Simulation summary

- Nb3WSeTe7 (space group Cm), Sb substituting for Nb (site 2 of 3), 1 in 9: HSE06 hybrid DFT DOS within ~0.4 eV of E_F 0.464 states/eV per atom
- NiCu5Al4 (space group Cm, No. 8), neutral Cu vacancy (VCu) (next to 6 Al, 4 Cu and 2 Ni), 30 atoms per supercell: DFT (PBEsol) DOS within ~0.4 eV of E_F 0.334 states/eV per atom
- NbSe2 (space group P-6m2, No. 187), Si on the Se site (SiSe) (site 4 of 4), substitution level 1/24: r²SCAN+D3(BJ) DOS within ~0.4 eV of E_F 0.701 states/eV per atom
- Y2PdAs2 (space group P6_3mc, No. 186), Pt on the Pd site (PtPd), substitution level 1/8: r²SCAN-L (remark: doubtful) DOS within ~0.4 eV of E_F 0.203 states/eV per atom
- Sc2Mo2Cr7Co (space group Pm, No. 6), large pair separation: HSEsol DOS within ~0.4 eV of E_F 0.627 states/eV per atom
- Sn3Ge4Si5 (space group Cm, No. 8), Sb on the Sn site (SbSn) (next to 2 Ge, 1 Si and 1 Sn), substitution level 1/6: rMS-RPBEl DOS within ~0.4 eV of E_F 0.209 states/eV per atom
- WAs2 (space group C2/m, No. 12), neutral As-on-W antisite defect (AsW), 36 atoms per supercell: r2SCAN meta-GGA DOS within ~0.4 eV of E_F 0.356 states/eV per atom
- Ca2MgGa3Al4 (space group P-4m2, No. 115), neutral Ca vacancy (VCa), 30 atoms per supercell: HSE06 hybrid DFT DOS within ~0.4 eV of E_F 0.215 states/eV per atom
- fcc Pt: WC DOS within ~0.4 eV of E_F 1.560 states/eV per atom
- In2BiSe (space group C2/m): DFT-LDA DOS within ~0.4 eV of E_F 0.351 states/eV per atom
- Mg6In8Ga (space group R-3, No. 148), neutral In vacancy (VIn) (next to 1 Ga, 7 In and 5 Mg), 30 atoms per supercell: DFT-LDA DOS within ~0.4 eV of E_F 0.413 states/eV per atom
- Y2PtSi3 (space group Fmmm, No. 69): DFT (PBEsol) DOS within ~0.4 eV of E_F 0.355 states/eV per atom